Computed values

crystal & symmetry & measured & method & calculated band gap [eV] \\
\hline
Y$_{2}$AsS & R-3m & - & DFT (r2SCAN) & 0.0 \\
stannum indium sulfide & R3m & In4SnS8 (Fd-3m): band gap 2.0 eV (approximate) & HSEsol & 1.3 \\